First-principles data

- m-hafnium dioxide, substitutional vanadium impurity at the hafnium site, total spin moment of 1 μB in the +2 charge state and 0 μB in the +1 charge state: HISS (remark: the same atoms are lower as another defect; such values missed their lab check) vertical transition energy for radiative electron capture, initial charge state +2 4.35 eV